the aqueous cleavage of the Si-N bond of SiF3-NHSi(CH3)3 (a cluster model of SiCN) by HF with H3O⁺, 3 further explicit waters, etchant at 1 mol/L, its parts already together, associative path; PBE0-D3(BJ)/SMD//B3LYP-D4 (remark: this method missed its lab check); free energy of the pre-reaction complex with respect to the isolated reactants at 25 °C 30.0 kJ mol⁻¹; ΔG(separated reactants → intermediate adduct) at 25 °C -30.3 kJ mol⁻¹; ΔG_TS2 relative to the free reactants (Si-N breaking, T = 25 °C) 30.5 kJ mol⁻¹; G_rel of the product complex (25 °C, reference: infinitely separated reactants) -73.8 kJ mol⁻¹
oxidation by HO2⁻(aq) of the Si-C bond of the Si(OSiH3)2(OH)-CH3 cluster, a model of low-k organosilicate, stepwise oxidative pathway, 1 M etchant, 3 added explicit waters; ωB97M-V/C-PCM//B3LYP-D4 (remark: this method missed its lab check; the change with temperature is unreliable; probably too high, as this functional overestimates saddles with a long O-O bond); log10(k_Eyring/s⁻¹) per bond at 80 °C with 1 mol/L etchant -6.0
short-circuited RuAl(110)/Hf0.5Zr0.5O2(001)/RuAl(110) capacitor with a ferroelectric Pca2_1 film, 8 cation planes thick, ordered alloy, CsCl-type RuAl strained to fit the film, abrupt single-domain model, polarization counted from cubic fluorite, with 1/2 N added for each outermost cation at its top interface, polarized toward the top interface, at the interface that the polarization points toward; r2SCAN+rVV10 (remark: not checked against measurements); vertical distance between the outermost film cations and the electrode's surface plane 2.60 Å; buckling of the first electrode layer 0.54 Å; areal Bader charge density of the nearer half of the electrode 6.42 e/nm²; avg. Bader charge, outermost film N -1.60 e; avg. Bader charge, outermost film O -1.39 e; furthest extent of the film's nitrogen beyond its last cation layer towards the electrode 1.45 Å
α-Al2O3 (space group R-3c), Y on Al's site next to interstitial O, charge -1, spin 1/2, about C1 symmetry, nucleus: Y with 7 O at 2.09 to 2.30 Å, part of the defect, 3.87 Å from the atom with the most spin; HSE06 (remark: this charge is never the stable one; the isotropic part lacks core polarization); isotropic hyperfine constant a of yttrium-89 -9.46 MHz; anisotropic ⁸⁹Y hyperfine parameter b (A∥ = a + 2b) -2.24 MHz
gaseous AlH(OH), name: hydrido(hydroxo)aluminium; binary-encounter-Bethe (BEB) theory on G0W0 levels//ωB97X-D3(BJ) (remark: not checked against measurements); total cross section for ionization by electron impact at 10 eV 0.302 Å²; total cross section for ionization by electron impact at 12 eV 0.602 Å²; total cross section for ionization by electron impact at 15 eV 1.43 Å²; total cross section for ionization by electron impact at 20 eV 2.77 Å²; total cross section for ionization by electron impact at 30 eV 4.42 Å²; total cross section for ionization by electron impact at 50 eV 5.58 Å²
reaction Ti(N(CH3)2)3(Cp)* → Ti(cyclo[CCHCHCHCH])(N(CH3)2)3* + H* on Si-terminated C54-TiSi2(111) precovered with 7.7 CH3 per nm², simulation cell of 1.82 nm² in the surface plane; RPBE//rev-vdW-DF2 (remark: the barrier may be too high, as the path starts above the reactants' lowest state; the surface itself rearranges; the layer rearranges into a higher form than its reference, and a lower one may exist); ETS relative to the gas-phase reactant 5.87 eV
a-In-Zn-O (cation ratio In:Zn = 2:1), H atom (neighbours In at 1.87 Å (which has 5 O), In at 2.31 Å (4 O); nearest O at 2.59 and 2.67 Å) at an O vacancy holding two H (charge 0; as two H on metals; the missing O was bonded to 3 In and 1 Zn; nearest metals In at 2.0 Å, In at 2.1 Å, In at 2.4 Å, Zn at 2.7 Å and In at 3.3 Å); r²SCAN (remark: such values missed their lab check, which had only other elements; a learned potential made the glass); ²H C_Q 0.034 MHz; electric-field-gradient (EFG) asymmetry η 0.24
compacted amorphous SiO2, reaction Si-O + HCl → Si-Cl + H-O of one molecule with one Si-O bond, unreacted molecule beside one Si–O bond (1.64 Å, chosen for a low saddle-point energy), Si under attack 4-fold coordinated by O, leaving O 2-fold by Si at 133° to the bond; r2SCAN+rVV10 (remark: the glass is a bond-switching model); net Bader charge of the silicon atom under attack 3.26 e; Bader effective charge of the departing O atom -1.63 e; Bader effective charge of the Cl atom originating from the molecule -0.36 e; net Bader charge on the transferring H 0.36 e